First-principles data

r2SCAN+rVV10 shifted to the HSE06 gap run on orthorhombic KH3Se2O6 (Pbcn, No. 60) finished: long-wavelength limit of the optical refractive index n∞ = 1.72, electronic contribution to the dielectric constant = 2.97, refractive index at 589 nm = 1.75, Δn (long-wavelength limit) = 0.071, birefringence Δn at 589 nm = 0.076, Abbe's number = 43
r2SCAN+rVV10 shifted to the HSE06 gap run on trigonal VMo2Se2S4 (P3m1, No. 156) finished: long-wavelength limit of the optical refractive index n∞ = 3.52, electronic contribution to the dielectric constant = 12.4, refractive index at 589 nm = 4.24, Δn (long-wavelength limit) = 0.876, birefringence Δn at 589 nm = 1.435, energy at which direct absorption first reaches 1 per micrometre = 1.38 eV